the aqueous oxidation of the Si-H bond of Si(GeH3)3-H (a cluster model of SiGe) by H2O2 (3 further explicit waters, etchant at 1 mol/L, an alternative to the lowest path found, one-step oxidation) was studied in ωB97M-V/SMD//B3LYP-D4 (remark: this method missed its lab check; probably too high, as this functional overestimates saddles with a long O-O bond), where its Gibbs energy barrier at 25 °C (largest rise from the reactants or any minimum reached first) equals 175.8 kJ/mol.
Within ωB97M-V/C-PCM//B3LYP-D4, the cleavage of the Ge–O bond in Ge(OH)3-OH by aqueous H3PO4 (3 further explicit waters, etchant at 1 mol/L, an alternative to the lowest path found, associative path) (remark: this method missed its lab check) is found to have a Gibbs energy barrier at 25 °C (largest rise from the reactants or any minimum reached first) of 44.0 kJ/mol.
Within PBE0-D3(BJ)/SMD//B3LYP-D4, SiH(SiH3)2–GeH3 + H2O (aqueous Si–Ge cleavage, SiGe cluster model) (3 further explicit waters, in pure water, direct path with no adduct) (remark: this method missed its lab check; ωB97M-V's barriers for Ge and SiGe are far above those from measured etch rates) is found to have a Gibbs energy barrier at 25 °C (largest rise from the reactants or any minimum reached first) of 134.3 kJ/mol and a log10 of the Eyring rate per bond in s⁻¹ (25 °C, in pure water) of -10.7.
Within ωB97M-V/SMD//B3LYP-D4, the aqueous cleavage of the Si-C bond of SiF3-CH2SiH3 (a cluster model of SiC or SiCO) by OH⁻ (3 further explicit waters, etchant at 1 mol/L, associative path) (remark: this method missed its lab check) is found to have a Gibbs energy barrier at 25 °C (largest rise from the reactants or any minimum reached first) of 137.6 kJ/mol, a log10 of the Eyring rate per bond in s⁻¹ (25 °C, 1 mol/L of etchant) of -11.3 and a log10 of the second-order Eyring rate constant per bond in L mol⁻¹ s⁻¹ (25 °C, dilute limit) of -1.3.